First-principles data

Pt3TeSe5 in P31m, Ag at the Pt position (Ag_Pt), site fraction 1/9
functional: DFT (PBE)
remark: doubtful: it includes the strain energy of another functional's geometry
substitution energy: 1.27 eV

CuO in P42/mmc, (101) surface, 10.2 Å film
functional: PBE+D3(BJ)
density of states within about 0.2 eV of the Fermi level: 0.586 states/eV per atom

cubic SrF2 in Fm-3m, (111) surface, 6.7 Å film
functional: DFT (PBEsol)
surface energy: 0.37 J/m²
experimental value: surface energy 0.356 J/m² (single crystal, (111) face, cleavage)

Sb4As3Br3 in C2/m
functional: r2SCAN+D3(BJ)-ATM
remark: doubtful: it includes the strain energy of another functional's geometry
formation energy: -0.22 eV per atom

cinnabar-type mercury(II) selenide
functional: DFT-LDA
calculated smallest direct gap: 0.963 eV
experimental value: HgSe (F-43m): band gap 0.0 eV (zero-gap material)

rock-salt manganous oxide in Fm-3m, (0 0 1) surface, slab thickness = 8.9 Å
functional: rigid-ion Morse (force field)
remark: not the ground state
surface energy: 0.96 J/m²

In3Se2S in Cm
functional: PBE+D3(BJ)
mean spacing of the layers: 8.219 Å

BeZn3Si4C4S4, two-dimensional crystal
functional: PBE+D3(BJ)
remark: doubtful: it includes the strain energy of another functional's geometry
energy of mixing from BeSiCS and ZnSiCS as such sheets: -5.680 meV/atom

Pt2CuAl2 in P3m1, Li at the Pt position (Li_Pt) (next to 5 Al, 3 Cu and 3 Pt), site fraction 1/12
functional: DFT (PBEsol)
lattice constant a: 4.146 Å
lattice constant c: 5.177 Å
mean distance from the doped site to its 11 nearest neighbours: 2.599 Å
change in volume per atom: -0.616 %

ZrSi2 in Cmcm, neutral Zr vacancy, 54-atom cell, Si-rich
functional: SevenNet-0 (machine-learned potential)
formation energy: 1.69 eV

rhombohedral Bi in R-3m, (0001) surface, 3.8 Å film
functional: DFT (PBE)
remark: doubtful: it includes the strain energy of another functional's geometry
surface energy: 0.10 J/m²
experimental value: Bi (phase not stated): mean surface energy 0.55 J/m² (523 K)

ScVAl2Sb2 in F222
functional: DFT-LDA
calculated band gap: 0.00 eV